According to ωB97M-V//ωB97X-D3(BJ), gaseous RhF2Cl⁺ (quartet, cation of: chlorodifluororhodium) (remark: the doublet is spin-contaminated, so the true gap may differ much) has an electronic energy of the doublet relative to the quartet of 0.28 eV.

According to PBE0-D3(BJ)//ωB97X-D3(BJ), gaseous Mo(O)Me (name: methyloxomolybdenum) (remark: the doublet is spin-contaminated, so the true gap may differ much) has an electronic energy of the doublet relative to the quartet of 0.51 eV.

At the PBE0-D3(BJ)//ωB97X-D3(BJ) level, gaseous W(NO) (name: nitrosyltungsten) (remark: the doublet is spin-contaminated, so the true gap may differ much; a ground state's spin is unsure) shows an electronic energy of the doublet relative to the quartet of 0.35 eV.

According to r²SCAN-D4//ωB97X-D3(BJ), gaseous WOBr (name: bromooxotungsten) (remark: the doublet is spin-contaminated, so the true gap may differ much) has an electronic energy of the doublet relative to the quartet of 0.38 eV.

At the B2GP-PLYP-D3(BJ)//ωB97X-D3(BJ) level, gaseous RhBr3⁻ (quartet, anion of: rhodium tribromide) (remark: a ground state's spin is unsure) shows an electronic energy of the doublet relative to the quartet of 0.07 eV.

According to ωB97M-V//ωB97X-D3(BJ), gaseous Ru(CO)(N2)⁺ (quartet, cation of: carbonyl(dinitrogen)ruthenium) has an electronic energy of the doublet relative to the quartet of 0.20 eV.

At the PBE0-D3(BJ)//ωB97X-D3(BJ) level, gaseous FeCpCl(CO)⁺ (quartet, cation of: carbonylchloro(cyclopentadienyl)iron) shows an electronic energy of the doublet relative to the quartet of 0.42 eV and an electronic energy of the sextet state with respect to the quartet state of 0.54 eV.

According to PBE0-D3(BJ)//ωB97X-D3(BJ), gaseous TaEt⁻ (quartet, anion of: ethyltantalum) (remark: the doublet is spin-contaminated, so the true gap may differ much) has an electronic energy of the doublet relative to the quartet of 0.48 eV.

According to PBE0-D3(BJ)//ωB97X-D3(BJ), gaseous NbFCl2⁻ (quartet, anion of: dichlorofluoroniobium) (remark: the doublet is spin-contaminated, so the true gap may differ much) has an electronic energy of the doublet relative to the quartet of 0.41 eV.

According to PBE0-D3(BJ)//ωB97X-D3(BJ), gaseous MoCl2(CO)⁺ (quartet, cation of: carbonyldichloromolybdenum) (remark: the doublet is spin-contaminated, so the true gap may differ much) has an electronic energy of the doublet relative to the quartet of 0.33 eV.

According to B2GP-PLYP-D3(BJ)//ωB97X-D3(BJ), gaseous CoH2Cl⁻ (quartet, anion of: chlorodihydridocobalt) has an electronic energy of the doublet relative to the quartet of 0.21 eV.

At the ωB97M-V//ωB97X-D3(BJ) level, gaseous Mo(NMe2)3 (name: tris(dimethylamido)molybdenum) shows an electronic energy of the doublet relative to the quartet of 0.44 eV.

At the B2GP-PLYP-D3(BJ)//ωB97X-D3(BJ) level, gaseous VOCl⁻ (quartet, anion of: chlorooxovanadium) (remark: the doublet is spin-contaminated, so the true gap may differ much) shows an electronic energy of the doublet relative to the quartet of 0.47 eV.

At the ωB97M-V//ωB97X-D3(BJ) level, gaseous NbO(OMe)⁻ (quartet, anion of: methoxooxoniobium) (remark: the doublet is spin-contaminated, so the true gap may differ much; a ground state's spin is unsure) shows an electronic energy of the doublet relative to the quartet of 0.07 eV.

At the PBE0-D3(BJ)//ωB97X-D3(BJ) level, gaseous Ru(acac)2⁺ (quartet, cation of: bis(acetylacetonato)ruthenium) (remark: an electronic state is unsure) shows an electronic energy of the doublet relative to the quartet of 0.60 eV.

At the B2GP-PLYP-D3(BJ)//ωB97X-D3(BJ) level, gaseous RhS2 (name: rhodium disulfide) (remark: the doublet is spin-contaminated, so the true gap may differ much; a ground state's spin is unsure; a species has a lower, rearranged form) shows an electronic energy of the doublet relative to the quartet of 0.13 eV.